Simulation summary

Li$_{7}$Mn$_{9}$Rh$_{7}$O$_{32}$ [R3m] by r2SCAN+U => modulus of rigidity (G) 64 GPa, elastic modulus (E) 164 GPa
Be$_{3}$AlN$_{3}$ [P6$_{3}$/mmc] by r2SCAN meta-GGA => V/N 7 Å^3/atom